Simulation summary

We ran optB88-vdW on PtFrClF5 (Cm, monoclinic) (remark: doubtful: it includes the strain energy of another functional's geometry) and found that its enthalpy of formation is -1.72 eV/atom. We ran rVV10 on CrCu2S4 (P-42m, tetragonal) and found that its bulk modulus is 32 GPa. When TiZrTa2N4 (Cmmm, orthorhombic) (at the lattice parameters of Hf2ZrTiN4) is calculated with PBEsol (remark: doubtful: the k-mesh, or the interpolation on it, may be too coarse), the electronic DOS in a window of about ±0.2 eV centered on the Fermi energy is 0.400 states/eV per atom. When InB4Sb5 (Imm2, orthorhombic) is calculated with TASK, the electronic DOS in a window of about ±0.2 eV centered on the Fermi energy is 0.044 states/eV per atom.